Computed values

Compound; System; Functional; Remark; Result
heavily silicon-doped AlAs (F-43m, 1.4×10²¹ dopant atoms/cm³ on 6.25% of the arsenic sites); ordered array of charge-neutral dopants, undoped r2SCAN cell parameters, dopant point group -43m; r2SCAN; not checked against measurements; "average Si nearest-neighbor distance 2.428 Å; Si displacement from the substitutional site 0.00 Å; average bond length of the replaced host atom before doping 2.459 Å"
Si-substituted α-Ga2O3 (R-3c, 1.56% Si on the Ga site, 6.5×10²⁰ cm⁻³); periodic array of neutral dopants, at the undoped r2SCAN lattice, site symmetry 3; r2SCAN; not checked against measurements; "average Si nearest-neighbor distance 1.829 Å; distance from Si to its closest neighboring atom 1.767 Å; maximum nearest-neighbor (NN) distance d_max of Si 1.891 Å; Si displacement from the substitutional site 0.12 Å; average bond length of the replaced host atom before doping 1.999 Å"